{"compound": "HgTe", "space_group": "F-43m", "method": "PBEsol0", "theoretical energy separation between the highest filled and lowest empty states [eV]": 0.000}
{"compound": "PbSe", "system": "(001) slab, ~9 Å thick, outermost Pb replaced by Ge", "method": "HSE06@PBE", "conduction band minimum below the vacuum level [eV]": 4.42}
{"compound": "ordered Ge1.5Si1.5N4", "space_group": "Cc", "method": "PET-OMat-S+D3(BJ) (machine-learned potential)", "Hill-averaged shear modulus G_H [GPa]": 107.7, "Hill-averaged Young's modulus [GPa]": 272.6}
{"compound": "Bi2O2Se", "space_group": "I4/mmm", "method": "LDA", "theoretical largest gap near E_F [eV]": 0.303, "theoretical energy separation between the highest filled and lowest empty states [eV]": 0.303}
{"compound": "TiAsI", "space_group": "P3m1", "system": "2D slab, 2 layers thick", "method": "HSEsol", "remark": "doubtful", "conduction band minimum below the vacuum level [eV]": 5.43}
{"compound": "ordered Sn0.25Ge0.75Se0.75Te0.25", "space_group": "Pm", "method": "HSE06@PBE", "theoretical largest gap near E_F [eV]": 0.674, "theoretical energy separation between the highest filled and lowest empty states [eV]": 0.674}
{"compound": "Zn6TeS2Se3", "space_group": "C2", "system": "(100) face, slab thickness = 11.9 Å", "method": "RPBE", "conduction band minimum below the vacuum level [eV]": 3.55}
{"compound": "RuOCl2", "system": "sheet, under -1% of biaxial strain in its plane", "method": "LDA+U", "WF [eV]": 5.88}